First-principles data

r2SCAN meta-GGA gives the Ta-Ir-Au compound Ta5Ir4Au in P4/mmm a nearest-neighbour bond length d(Ta–Ir) of 2.77 Å and an Au–Au nearest-neighbor distance of 2.86 Å. r2SCAN+rVV10 predicts that ordered In0.5Ga0.5Br2 in P2/c has a nearest-neighbour bond length d(Ga–Br) of 2.33 Å and a nearest-neighbour bond length d(In–Br) of 3.21 Å. r2SCAN meta-GGA predicts that the Sc-Fe-Sn compound ScFe6Sn6 in P6/mmm has a Fe–Fe nearest-neighbor distance of 2.68 Å, a nearest-neighbour bond length d(Fe–Sn) of 2.69 Å and a nearest-neighbour bond length d(Sc–Sn) of 2.95 Å. r2SCAN meta-GGA predicts that Li2Mg2NiPtSn2 in P-4m2 has a nearest-neighbour bond length d(Li–Sn) of 2.70 Å, a nearest-neighbour bond length d(Ni–Sn) of 2.70 Å, a nearest-neighbour bond length d(Li–Mg) of 2.75 Å and a nearest-neighbour bond length d(Mg–Pt) of 2.75 Å. r2SCAN+U predicts that potassium plutonium oxide (K5Pu3O12) in P-62m has a nearest-neighbour bond length d(Pu–O) of 1.85 Å and a nearest-neighbour bond length d(K–O) of 2.70 Å. r2SCAN meta-GGA predicts that neodymium cobalt boride (Nd2Co5B2) in Cmcm has a nearest-neighbour bond length d(Co–B) of 2.01 Å, a Co–Co nearest-neighbor distance of 2.51 Å and a nearest-neighbour bond length d(Nd–Co) of 2.88 Å. r2SCAN meta-GGA gives the La-Ni-Pt-Zn compound LaNiPtZn in R3m a nearest-neighbour bond length d(Ni–Zn) of 2.51 Å, a nearest-neighbour bond length d(Pt–Zn) of 2.56 Å and a nearest-neighbour bond length d(La–Ni) of 2.85 Å. r2SCAN+rVV10 predicts that the Ba-Pd compound Ba4Pd in I4/mmm has a nearest-neighbour bond length d(Ba–Pd) of 3.11 Å. r2SCAN+rVV10 predicts that rubidium ruthenium chloride (Rb3RuCl7) in P4/mbm has a nearest-neighbour bond length d(Ru–Cl) of 2.32 Å and a nearest-neighbour bond length d(Rb–Cl) of 3.29 Å. r2SCAN meta-GGA predicts that HfCo8Zn3 in P3m1 has a Co–Co nearest-neighbor distance of 2.30 Å, a nearest-neighbour bond length d(Co–Zn) of 2.68 Å and a nearest-neighbour bond length d(Hf–Co) of 2.78 Å. r2SCAN meta-GGA predicts that potassium cerium nickel sulfide (KCeNiS3) in Cmcm has a nearest-neighbour bond length d(Ni–S) of 2.26 Å, a nearest-neighbour bond length d(Ce–S) of 2.74 Å and a nearest-neighbour bond length d(K–S) of 3.26 Å. r2SCAN+U gives dysprosium iron protactinium oxide (DyFe2PaO8) in I-4m2 a nearest-neighbour bond length d(Fe–O) of 1.71 Å, a nearest-neighbour bond length d(Pa–O) of 2.17 Å and a nearest-neighbour bond length d(Dy–O) of 2.32 Å. r2SCAN meta-GGA predicts that the Ca-Pt-Sn compound Ca3PtSn3 in C2/m has a nearest-neighbour bond length d(Pt–Sn) of 2.68 Å, a Sn–Sn nearest-neighbor distance of 2.90 Å, a nearest-neighbour bond length d(Ca–Pt) of 3.19 Å and a nearest-neighbour bond length d(Ca–Sn) of 3.19 Å. r2SCAN+U gives Cr3(P2O7)2 in P-1 a nearest-neighbour bond length d(P–O) of 1.49 Å and a nearest-neighbour bond length d(Cr–O) of 1.96 Å. r2SCAN meta-GGA predicts that the Ba-Mg-Ag-In compound BaMgAg2In2 in P-3m1 has a nearest-neighbour bond length d(Ag–In) of 2.77 Å, a nearest-neighbour bond length d(Mg–Ag) of 3.03 Å and a nearest-neighbour bond length d(Ba–In) of 3.66 Å. r2SCAN+U predicts that potassium thallium plutonium bromide (KTlPuBr6) in P-31c has a nearest-neighbour bond length d(Pu–Br) of 2.77 Å, a nearest-neighbour bond length d(K–Br) of 3.29 Å and a nearest-neighbour bond length d(Tl–Br) of 3.33 Å. r2SCAN meta-GGA predicts that Sc4SiN2S in P-6m2 has a nearest-neighbour bond length d(Sc–N) of 2.24 Å, a nearest-neighbour bond length d(Sc–S) of 2.60 Å and a nearest-neighbour bond length d(Sc–Si) of 2.82 Å. r2SCAN+rVV10 predicts that Cs4NiP2S8 in P-1 has a nearest-neighbour bond length d(P–S) of 2.01 Å, a nearest-neighbour bond length d(Ni–S) of 2.20 Å and a nearest-neighbour bond length d(Cs–S) of 3.45 Å. r2SCAN+rVV10 gives ordered CsK0.5Li0.5Se in Ibam a nearest-neighbour bond length d(Li–Se) of 2.76 Å, a nearest-neighbour bond length d(K–Se) of 3.16 Å and a nearest-neighbour bond length d(Cs–Se) of 3.51 Å. r2SCAN meta-GGA gives barium plutonium technetium oxide (Ba2PuTcO6) in Fm-3m a nearest-neighbour bond length d(Tc–O) of 2.02 Å, a nearest-neighbour bond length d(Pu–O) of 2.20 Å and a nearest-neighbour bond length d(Ba–O) of 2.99 Å. r2SCAN meta-GGA predicts that Cu3ScTe3 in R-3 has a nearest-neighbour bond length d(Cu–Te) of 2.58 Å and a nearest-neighbour bond length d(Sc–Te) of 2.91 Å. r2SCAN meta-GGA gives the Hf-Nb-Mo compound HfNbMo4 in F-43m a Mo–Mo nearest-neighbor distance of 2.64 Å, a nearest-neighbour bond length d(Hf–Mo) of 3.11 Å and a nearest-neighbour bond length d(Nb–Mo) of 3.11 Å. r2SCAN meta-GGA gives the Hf-Nb-Mn-Co compound HfNbMnCo in F-43m a nearest-neighbour bond length d(Hf–Co) of 2.69 Å, a nearest-neighbour bond length d(Hf–Mn) of 2.69 Å and a nearest-neighbour bond length d(Nb–Mn) of 2.69 Å. r2SCAN meta-GGA predicts that the La-Pt-Zn-Ga compound La2Pt3Zn4Ga in P-4m2 has a nearest-neighbour bond length d(Pt–Zn) of 2.55 Å, a nearest-neighbour bond length d(Zn–Ga) of 2.55 Å and a nearest-neighbour bond length d(La–Pt) of 3.20 Å.